Simulation summary

compound	case	theory	remark	core-level V 2p3/2 binding-energy shift (relative to V bonded to 4 O in gaseous VO(OiPr)3) [eV]	final-state (screening) part of the V 2p3/2 shift (relative to V bonded to 4 O in gaseous VO(OiPr)3) [eV]
(0001)-oriented α-Al2O3 with its surface hydroxylated to 15.3 bridging OH per nm²	V atom (in C6H14O3V; bonded to 3 O, and to O of the surface) of the adsorbed product of the step O-H* + VO(OiPr)3 → O-VO(OiPr)2* + iPrOH, adsorbed at an areal density of 0.73/nm²	r2SCAN ΔSCF on r2SCAN+rVV10 geometries	not checked against measurements; the product may have lower forms; less sure, as electrons probably drifted into a level that the hole pulls down; less sure for a transition metal in a compound	-1.10	-1.07